Computed values

When GaV(BO3)2 in R-3 is calculated with r2SCAN, the mass density is 4.51 g/cm3, the energy above the lowest-energy combination of other phases is 2 meV/atom and the E_coh per atom is 6.18 eV atom⁻¹.

We ran r2SCAN+U on IrMoO4 in Cmmm and found that its theoretical E_gap is 0.00 eV.